First-principles data

According to RPBE ΔSCF on r2SCAN+rVV10 geometries, a surface O atom (bonded to 3 Ti; accepting an H bond from N; 0.1 Å below the adsorbate-free surface's top heavy atom; one of 3 alike) beside reacted Hf(NEtMe)4 (turned into C12H35HfN4 (with H3 from the slab, on O)) on TiN(111) slab capped by a complete O plane in place of the next N plane, with one O–H bond per three capping O atoms (coverage 0.62 per nm²) (remark: its lab check passed, but had no case like this; an idealized termination; other products may be lower; the hole is probably overscreened in this small cell) has a BE(O 1s) relative to the Fermi edge with single-line experimental calibration of 530.32 eV. At the RPBE//r2SCAN+rVV10 level, the reaction S(g) → S(surface) on initially bare W(110), after adsorbing 3.5 S per nm² (0.85 nm² cell) (remark: r2SCAN+rVV10 missed its lab check) shows an average reaction energy from zero to this coverage of -5.79 eV. According to r2SCAN meta-GGA, interstitial Fe in wurtzite BeO (P63mc) has a minimum Fe–O interatomic distance in charge state +4 of 1.79 Å, a minimum Fe–O interatomic distance in charge state +1 of 1.90 Å, a minimum Fe–Be interatomic distance in charge state 0 of 1.92 Å, a minimum Fe–Be interatomic distance in charge state -2 of 1.79 Å and a minimum Fe–O interatomic distance in charge state -4 of 1.87 Å. According to DFT (PBEsol), randomly placed V atoms on Ti sites in TiSi<sub>2</sub> (No. 70) (2.9 per 100 lattice sites, or 9% of the Ti sites) has a density of states at the Fermi level of 0.36 states/(eV atom).